HSE06 on r²SCAN geometries predicts that a Ga atom (with a share of the trapped electrons; neighbours O at 1.96, 2.00, 2.02 and 2.02 Å; nearest metal In at 2.77 Å; 1.91 Å from the defect) at an O vacancy holding one H (charge -1; as H on metal; the missing O was bonded to 1 In and 2 Ga; nearest metals In at 1.7 Å, Ga at 1.9 Å, Ga at 2.4 Å, In at 3.2 Å and Ga at 3.4 Å) in amorphous In-Ga-O with In:Ga = 2:1 (remark: such values missed their lab check; a learned potential made the glass; it may ionize in a larger cell; metals trap two of the electrons, and in HSE06 such forms are almost never as stable as charge +1) has a quadrupole coupling C_Q of ⁷¹Ga of 11.4 MHz and a field-gradient asymmetry η of 0.26.
r²SCAN on r²SCAN+rVV10 geometries gives a surface O atom (bonded to 2 Ga; accepting an H bond from N; 1.8 Å below the adsorbate-free surface's top heavy atom; one of 2 alike) beside reacted Hf(NMe2)4 (turned into C8H26HfN4 (with H2 from the slab, on O)) on hydroxyl-covered β-Ga2O3(010) slab with 5.8 terminal and 5.8 bridging OH per nm² of surface (coverage 0.73 × 10¹⁴ cm⁻²) (remark: other products may be lower) a Bader charge of O (ground state) of -1.27 e and a Bader charge of O (with the core hole, counting its charge) of -0.77 e.